Q: What does PBEsol give for indium-site lead (6-fold site) in In7Sn3 in P63mc (1 in 28)?
A: The lattice constant a is 10.28 Å, the lattice constant c is 5.900 Å, the mean distance from the doped site to its 6 nearest neighbours is 3.248 Å and the change in volume per atom is 0.972 %.